With DFT-PBE, we obtain for a (111)-oriented surface of vacancy-ordered double perovskite cesium hexachloromolybdate(IV) (Fm-3m, No. 225) (6.1 Å thick film) a mean distance to the nearest neighbour of 2.673 Å, a distance between the film's outermost nuclei of 2.772 Å and a shortest distance between two atoms of 2.403 Å.